First-principles data

trigonal HfNbSe3Te (space group P3m1) | rVV10 | DOS within ~0.2 eV of EF 0.549 states/eV per atom
La4Au2Zn3Ag3 (space group Fmm2) | r2SCAN+SOC | calculated energy gap 0.00 eV
triclinic BaAg2GeSSe3 (space group P1), +1% uniaxial strain along [100] | PBEsol | strain energy per atom 0.307 meV per atom | uniaxial normal stress (compression negative) 0.388 GPa
monoclinic strontium molybdate (SrMoO4) (space group C2/c), on the lattice of HgMoO4 | r2SCAN+D3(BJ)-ATM | wavenumber of the lowest-lying optical phonon at the Brillouin zone centre (negative if imaginary) 60.32 cm^-1 | ⟨ε∞⟩ 3.781 | static refractive index n(0) averaged over directions 1.945 [experiment: unstrained SrMoO4 (scheelite, I41/a): refractive index 1.94 (single crystal)]